Formula; Case; Theory; Remark; Result
amorphous SiO2 with 4.1 OH per 100 Å² of surface; reaction AsH3 → AsH2* + H* (with the H going to the surface's O, opening one of the surface's Si-O bonds), lateral cell area 1.45 nm², under 10 Pa of gas; transition-state theory on r2SCAN+rVV10; "this method missed its lab check on sticking probabilities; one patch of a glass that a learned potential made; the slab has a lower form"; "activation energy of the reaction from the adsorbed state, from the local Arrhenius slope at 250 °C 2.18 eV; log10(A / s⁻¹) for the reaction from the adsorbed state at 250 °C 12.0; log10 k_fwd (k_fwd in s⁻¹, adsorbed reactant) at 250 °C -9.0; log10(k_−1/s⁻¹) for the reverse step at 250 °C 2.2; log10 of forward reaction events per site per second at 250 °C, disregarding the reverse reaction -16.3"
amorphous Si3N4 with 4.3 NH2 and 4.3 NH per nm²; "reaction N-H* + Ru(EtCp)2 → N-Ru(EtCp)* + EtCpH (Ru(EtCp)2 = bis(ethylcyclopentadienyl)ruthenium) at a full inhibitor layer of pivalic acid (bound by tBuCOOH + NH2* → C5H9O2* + NH3; 3.4 per nm²), less one molecule per cell,, 1.16 nm² cell, gas at 10 Pa"; transition-state theory on HSE06-D3(BJ)//r2SCAN+rVV10; "not checked against measurements; a higher saddle may lie on the way; its edge-sharing tetrahedra may be unusually reactive; one patch of a glass that a learned potential made; the slab has a lower form; with estimated vibrations"; "activation energy of the reaction from the adsorbed state, from the local Arrhenius slope at 250 °C 4.29 eV; log10 k_fwd (k_fwd in s⁻¹, adsorbed reactant) at 250 °C -28.4; log10(k_−1/s⁻¹) for the reverse step at 250 °C 7.9; log10 of the reactive sticking coefficient at 250 °C -39.5"
amorphous Al2O3 with 7.2 OH per 100 Å² of surface; "reaction O-H* + MoCp2H2 → O-MoH2(C5H5)* + CpH (MoCp2H2 = bis(cyclopentadienyl)dihydridomolybdenum) at a full inhibitor layer of acetylacetone (enol) (bound by Hacac + OH* → C5H7O2* + H2O; 3.6 per nm²), less one molecule per cell,, lateral cell area 1.11 nm², under 10 Pa of gas"; transition-state theory on HSE06-D3(BJ)//r2SCAN+rVV10; "not checked against measurements; an unconfirmed saddle; one patch of a glass that a learned potential made; the slab has a lower form; with estimated vibrations"; "activation energy of the reaction from the adsorbed state, from the local Arrhenius slope at 250 °C 2.69 eV; log10 k_fwd (k_fwd in s⁻¹, adsorbed reactant) at 250 °C -13.7; log10 of the reactive sticking coefficient at 250 °C -26.5"
clean tungsten (110) surface; "reaction HfCl4 → HfCl3* + Cl* at a full inhibitor layer of acetylacetone (enol) (bound by Hacac → C5H7O2* + ½ H2; 2.7 per nm²), less one molecule per cell,, lateral cell area 1.48 nm², under 10 Pa of gas"; transition-state theory on optB88-vdW//r2SCAN+rVV10; "not checked against measurements; with estimated vibrations"; "activation energy of the reaction from the adsorbed state, from the local Arrhenius slope at 250 °C 0.18 eV; log10 k_fwd (k_fwd in s⁻¹, adsorbed reactant) at 250 °C 11.4; log10(k_−1/s⁻¹) for the reverse step at 250 °C 12.3; log10 of forward reaction events per site per second at 250 °C, disregarding the reverse reaction 4.1"